When L12 Co3Ti ((110)-plane biaxial strain: +1.2%) is calculated with MS-B86bl (remark: doubtful), the magnetic moment is 0.71 μB per atom.